DFT results

RPA+ on r2SCAN's orbitals run on gallium phosphide, Cl_i diffusion, +1 charge state (remark: not checked against measurements) finished: 3D migration barrier = 1.26 eV